AlI₃ adsorbed on θ-CuAl₂(001) with Al termination
functional: r²SCAN+rVV10//rev-vdW-DF2
remark: the same calculation in rev-vdW-DF2 missed its lab check on binding energies; some starts fell apart, so it may be short-lived
harmonic ΔG_ads at 200 °C, 10 Pa: -0.79 eV
harmonic ΔG_ads at 300 °C, 10 Pa: -0.53 eV
harmonic ΔG_ads at 400 °C, 10 Pa: -0.27 eV

H⁻ production by DEA to gas-phase InH₂I with InHI as the neutral fragment
functional: ωB97M-V//ωB97X-D3(BJ)
remark: not checked against measurements
thermodynamic threshold energy at 0 K: 2.15 eV

hydroxylated monoclinic HfO2(-111), with 2.3 terminal OH and 2.3 bridging OH per nm², surface O atom (bonded to 2 H and Hf; donating 2 H bonds to O; 0.1 Å above the adsorbate-free surface's top heavy atom) beside reacted acetylacetone (enol) (split into C5H7O2 (on Hf) and H (on O)), coverage 0.76 per nm²
functional: r²SCAN on r²SCAN+rVV10 geometries
remark: other products may be lower
Bader charge on O in the ground state: -1.34 e
final-state Bader charge of O, including the core-hole charge: -0.87 e

SiMe2(NMe2)2 adsorbed on diamond(100)-(2×1), with one H on each dimer atom, undissociated, 0.99 molecules/nm²
functional: r²SCAN+rVV10
slab deformation energy: 0.00 eV
deformation energy of the adsorbate: 0.06 eV
interaction energy between the deformed adsorbate and the deformed surface: -0.56 eV
nonlocal dispersion component of E_ads: -0.47 eV

amorphous InGaZnO_x (In/Ga/Zn molar ratio 5/1/6), Zn atom (bonded to 4 O at 1.94 to 2.12 Å), sample 4, generated by quenching, no defect introduced
functional: r²SCAN with semicore states
remark: such values missed their lab check; a learned potential made the glass
zinc-67 quadrupolar coupling C_Q: 27.5 MHz

B3 aluminum antimonide, nickel interstitial defect (Niᵢ), uncharged
functional: PBEsol
Ni-Al bond length (3 nearest Al atoms): 2.51 angstrom
force constant k of the Ni–Al stretch (3 nearest Al atoms): 1.5 eV/Å²
Ni-Sb bond length (3 nearest Sb atoms): 2.60 angstrom
force constant k of the Ni–Sb stretch (3 nearest Sb atoms): 2.6 eV/Å²

clean Co(0001) surface, reaction HfCl4 → HfCl3* + Cl* at a full inhibitor layer of acetylacetone (enol) (bound by Hacac → C5H7O2* + ½ H2; 2.7 per nm²), less one molecule per cell,, lateral cell area: 1.47 nm²
functional: optB88-vdW//r²SCAN+rVV10
remark: not checked against measurements
ΔE_rxn (separated reactants → adsorbed products): -1.61 eV

Ni(CH2CHCH2)Cp adsorbed on Si-terminated NiSi2(111) precovered with 5.2 I per nm², simulation cell of 1.15 nm² in the surface plane
functional: r²SCAN+rVV10//rev-vdW-DF2
remark: the same calculation in rev-vdW-DF2 missed its lab check on clean surfaces; it binds differently on the clean surface
shift in adsorption energy vs. the clean surface (positive if weaker): 0.80 eV

gaseous WMe4, name: tetramethyltungsten
functional: binary-encounter-Bethe (BEB) theory on Hartree-Fock orbitals with an ωB97M-V threshold
remark: not checked against measurements; Hartree-Fock's electronic state may differ from DFT's
total electron-impact ionization cross section at 50 eV: 17.5 Å²
total electron-impact ionization cross section at 70 eV: 18.3 Å²
total electron-impact ionization cross section at 100 eV: 17.6 Å²
total electron-impact ionization cross section at 200 eV: 13.7 Å²
total electron-impact ionization cross section at 500 eV: 7.95 Å²
total electron-impact ionization cross section at 1000 eV: 4.79 Å²

tungsten disilicide in I4/mmm, no. 139, N atoms randomly occupying interstitial sites, mean over directions with stationary atoms, 5.8 defects for every 100 sites of the host lattice
functional: PBEsol + Kubo-Greenwood
remark: not checked against measurements; the cells have too few levels near the Fermi level for a sure extrapolation; the true value may be far higher, owing to localization; the host has few or slow carriers, so it may be off severalfold
residual electrical resistivity: 379 μΩ·cm
specific residual resistivity of the defects ρ_0/c: 65 μΩ cm per % of sites

the reaction CH2C(CH2)N* → CH2CN* + CH2* on Cu(111)
functional: RPBE//rev-vdW-DF2
forward barrier E_a,fwd, referenced to the adsorbed reactant: 1.28 eV

an isolated pair of neutral Ru and Hg atoms, lowest electronic state found, head-on collision, by centre-of-mass energy
functional: scalar-relativistic ωB97M-V
remark: not checked against measurements
minimum approach distance at an energy of 1000 eV: 0.743 angstrom
minimum approach distance at an energy of 3000 eV: 0.545 angstrom

distorted cubic TaN(100) without adsorbates, surface N atom (bonded to 4 Ta, and to C of the adsorbate; 0.3 Å above the adsorbate-free surface's top heavy atom) beside intact adsorbed HCOOH, adsorbed at an areal density of 0.65/nm²
functional: r²SCAN ΔSCF on r²SCAN+rVV10 geometries
remark: its lab check passed, but had no case like this; the thin slab distorts; the surface is metastable, as it has a lower form; the slab is probably too thin, so it may be 0.4 eV off; at best metastable, as a reacted form is lower
E_B(N 1s) (E_F = 0, calibrated to one experimental line): 398.31 eV
N 1s binding energy shift relative to the substrate peak: -0.11 eV
N 1s XPS shift due to initial-state effects, measured from the substrate's own peak: -0.48 eV
final-state contribution to the N 1s core-level shift relative to the substrate peak: 0.37 eV

reactant complex of the gas-phase ligand exchange Mo(CH2CHCH2)Cp(CO)2 + AlH3 → MoHCp(CO)2 + AlH2(CH2CHCH2), spin multiplicity 1
functional: PBE0-D3(BJ)//ωB97X-D3(BJ)
remark: not checked against measurements
enthalpy relative to the separated reactants at 298 K: -58.8 kJ mol⁻¹

RuH₂(PF₃)(ads) → RuH₂(ads) + PF₃(ads) on Ru(0001)
functional: RPBE//rev-vdW-DF2
remark: an earlier saddle may be higher
forward barrier E_a,fwd, referenced to the adsorbed reactant: 0.32 eV

a shorted capacitor of polar (Pca21) ZrO2 (001) between Ni-ended NiSi2(001) electrodes, 8 cation planes thick, fluorite-type NiSi2 strained to fit the film, abrupt single-domain model, polarization counted from cubic fluorite, planes counted from the interface that the polarization points away from
functional: r²SCAN+rVV10
remark: not checked against measurements; the electrode is strained by up to 5.8%
Bader charge averaged over the cations in cation plane 7: 2.68 e
Bader charge averaged over the cations in cation plane 8: 2.46 e

amorphous In-Ga-Zn oxide (In:Ga:Zn = 1:3:6), interstitial H (charge 0; as H on metal; nearest metals Zn at 1.7 Å, Zn at 1.7 Å, Ga at 2.8 Å, Zn at 2.8 Å and Zn at 3.1 Å)
functional: HSE06 on r²SCAN geometries
remark: not checked against measurements; a learned potential made the glass; the structure isn't a minimum in HSE06; this form is never the stable one in HSE06
square root of the second central moment of the full EPR spectrum due to In, Ga and H hyperfine interactions: 14.4 mT
rms EPR linewidth ΔB_rms (whole pattern, In, Ga and H hyperfine structure, top-contributing nucleus left out): 1.6 mT
effective fraction of the ~150-atom cell over which the spin is delocalised (participation ratio): 0.050

Ga₂O₃ in the amorphous phase, O atom (bonded to 3 Ga; 2.75 Å from the defect) at an O vacancy (charge 0; the missing O was bonded to 4 Ga; nearest metals Ga at 1.5 Å, Ga at 1.8 Å, Ga at 2.3 Å, Ga at 2.3 Å and Ga at 3.4 Å)
functional: r²SCAN
remark: such values missed their lab check; a learned potential made the glass
¹⁷O quadrupolar coupling constant C_Q: 4.28 MHz
quadrupole asymmetry parameter η: 0.60

tetragonal STO, copper substitutional on titanium (Cu_{Ti}), charge -2, spin 1/2, about C1 symmetry, nucleus: O with 1 Ti at 1.81 Å, 1 Cu at 2.10 Å and 4 Sr at 2.59 to 2.87 Å, 2.1 Å from the atom with the most spin, mean of 2 alike
functional: HSE06
remark: some of the distortion may be the host's own
¹⁷O Fermi contact term: -7.25 MHz
axial component of the ¹⁷O hyperfine tensor, (A∥ − A_iso)/2: -2.55 MHz
¹⁷O quadrupole coupling constant: -0.45 MHz
η: 0.60
Voronoi atomic spin population ρ: 0.009 electrons
integrated s spin density inside the atomic PAW sphere: 0.001 electrons

thermal ALD of rhodium on Rh(111) with [RhCl(PF₃)₂]2 as the precursor and HCHO as the co-reactant, doses: 10 Pa for 2 s then 100 Pa for 10 s, with 5 s purges
functional: a mean-field microkinetic model on optB88-vdW//rev-vdW-DF2 (worse than guessing on published processes)
remark: this model missed its lab check
T_min of the ALD window (scan range 50–400 °C): 175 °C
ALD window upper limit (scan range 50–400 °C): 400 °C

gas-phase ligand exchange Mo(CH2CHCH2)Cp(CO)2 + AlCl3 → Mo(CH2CHCH2)Cl(CO)2 + AlCpCl2
functional: transition-state theory with Eckart tunneling on ωB97M-V//ωB97X-D3(BJ)
remark: not checked against measurements; in ωB97M-V at 300 °C it's limited by the products' separation, so only an upper bound
log10 of the reaction efficiency k/k_coll at 100 °C in the high-pressure limit: -21.9
log10 of the reaction efficiency k/k_coll at 200 °C in the high-pressure limit: -16.9
log10 of the reaction efficiency k/k_coll at 300 °C in the high-pressure limit: -13.6
log10 of the reaction efficiency k/k_coll at 400 °C in the high-pressure limit: -11.3

clean W(110) surface, reaction SiPh(OMe)3 → SiPh(OMe)2* + OMe* (SiPh(OMe)3 = trimethoxy(phenyl)silane), lateral cell area: 1.13 nm²
functional: r²SCAN+rVV10
remark: not checked against measurements
reaction energy before product desorption, relative to the separated reactants, with the surface annealed: -4.97 eV

zinc blende boron nitride, boron vacancy (V_{B}), q = 0, S = 3/2, approximately T_d symmetry
functional: HSE06
remark: such values missed their lab check; not corrected for spin contamination; values under 150 MHz may be the supercell's
spin-spin dipolar zero-field splitting parameter D: -1 MHz
magnitude of the zero-field splitting parameter E (spin-spin contribution only): 0.00 MHz

HfO₂ on InGa₃Zn₂O₈ (both amorphous), O atom (bonded to 2 Ga at 1.81 to 1.88 Å and 1 Zn at 1.93 Å; 3.2 Å from the defect's centre; 5.6 Å into the amorphous InGa3Zn2O8 from the interface) at an O vacancy with added N (charge -1; 6.2 Å into the amorphous InGa3Zn2O8 from the interface) in a stack
functional: r²SCAN ΔSCF on HSE06 geometries
remark: atoms' shifts narrowly missed their lab check; one small model of the interface; includes a wider rearrangement of the stack
O 1s chemical shift from the average binding energy in the bulk-like region of the amorphous InGa₃Zn₂O₈ in the absence of the defect: -0.37 eV

HfO₂ (polar orthorhombic Pca2₁) doped with Dy on 12.5% of the cation sublattice and charge-balanced by vacancies on 3.12% of O sites, 0 GPa, one Hf₂₈Dy₄O₆₂ quasirandom supercell, spatially uniform +P to −P switching, cross-plane oxygen motion through Pbcm
functional: LDA
remark: the same calculation in r2SCAN+rVV10 missed its lab check; real films switch at far lower fields
E_c,int from the path's maximum slope, forward direction: 23.5 MV/cm
ideal coercive field from the steepest point of the switching energy profile, backward: 29.7 MV/cm

gaseous Mg(hfac)2, hfac: hexafluoroacetylacetonato
functional: PBE0-D3(BJ)
dipole moment: 0.02 D
E(HOMO): -8.35 eV
computed HOMO–LUMO gap: 5.12 eV
E_ZPVE: 356.6 kJ mol⁻¹
standard molar entropy at 298 K: 709 J/(mol K)
harmonic frequency of the strongest IR band: 1243 cm⁻¹

the aqueous cleavage of the Y-O bond of Y(OH)2(H2O)-OY(OH)2(H2O) (a cluster model of Y2O3) by OH⁻, 3 further explicit waters, etchant at 1 mol/L, hydrolysis
functional: ωB97M-V/SMD//B3LYP-D4
remark: this method missed its lab check; the metal has fewer neighbors than in many solids, so may react far more easily than its film; the metal may hold too few waters; ωB97M-V's barriers on metals are below measured ones; forms with a further bridge, which can be much lower, were left out
contribution of the gas-phase electronic energy to Δ‡G at T = 25 °C: 54.4 kJ mol⁻¹
implicit solvation contribution to the free energy barrier at 25 °C: -12.6 kJ mol⁻¹
vibrational zero-point term in the activation Gibbs energy at T = 25 °C: -4.3 kJ mol⁻¹
ΔH‡_thermal (25 °C, excl. ZPE): -1.1 kJ mol⁻¹
activation entropy term −TΔS‡ at 25 °C: 1.5 kJ mol⁻¹

amorphous Al2O3 with 7.2 OH per nm², reaction Ta(NMe2)5 → Ta(NMe2)4* + NMe2* (Ta(NMe2)5 = pentakis(dimethylamido)tantalum), 1.11 nm² cell
functional: HSE06-D3(BJ)//r²SCAN+rVV10
remark: r2SCAN+rVV10 missed its lab check on barriers; a higher saddle may lie on the way; a lower path may exist; crowded by its periodic images; includes a rearrangement of the surface; one patch of a glass that a learned potential made; other bonds change too; the slab has a lower form
reaction barrier from the adsorbed state: 3.08 eV

(Zn, Zr)-codoped w-Al₀.₇₅Sc₀.₂₅N with Zn on 4.17% and Zr on 4.17% of cation sites, fully relaxed Al₃₂Sc₁₂Zr₂Zn₂N₄₈ supercell, one special quasi-random structure
functional: r²SCAN+rVV10
mean in-plane Born effective charge of Al (plane normal to c): 2.63 e
Z*_33(Al), mean, with axis 3 along c: 2.76 e
mean in-plane Born effective charge of Zr (plane normal to c): 3.89 e
Z*_33(Zr), mean, with axis 3 along c: 4.29 e
mean in-plane Born effective charge of Sc (plane normal to c): 3.02 e
Z*_33(Sc), mean, with axis 3 along c: 3.29 e

GeMe4 adsorbed on α-cristobalite SiO2(101) with 4.9 single silanols per nm², undissociated, 0.61 molecules/nm²
functional: r²SCAN+rVV10
d_min(C_ads···H_surf), nonbonded: 2.40 angstrom
largest change in Ge-C bond length on adsorption: 0.012 angstrom

non-crystalline InGaZnO₄ carrying 6.9 OH per nm² of surface, O atom (bonded to H and C; donating an H bond to O) of intact adsorbed acetic acid, adsorbed at an areal density of 0.86/nm²
functional: PBEsol ΔSCF on r²SCAN+rVV10 geometries
remark: not checked against measurements; one small patch, and a learned potential made the glass; the surface is metastable, as it has a lower form
O 1s binding energy shift relative to O bonded to H and C in gas-phase AcOH: -1.95 eV

S substituting for one Pd atom at a depth of 3.9 Å in Pd(100)
functional: rev-vdW-DF2
height of the sulfur atom over the uppermost atoms of the pristine surface: -3.22 angstrom
S off-centering distance: 0.67 angstrom
nearest-neighbor S–Pd distance: 2.37 angstrom
Bader charge on S: -0.13 e
Δr_max (host atoms): 0.09 angstrom